First-principles data

amorphous SiO<sub>2</sub> slab bearing 4.1 OH per square nanometer of surface, band of the antisymmetric Si-O stretch of O bonded to C and Si (mixed with the O-C stretch of CH3 bonded to O; one mode per cell) at the reacting site after the step O-H* + Si(nPr)(OMe)3 → O-Si(OMe)3* + C3H8, 1.5 nm² surface cell
functional: rev-vdW-DF2
remark: such values missed their lab check in r2SCAN+rVV10; one small patch, and a learned potential made the glass; the product may have lower forms
harmonic vibrational wavenumber ν̃: 840 cm^-1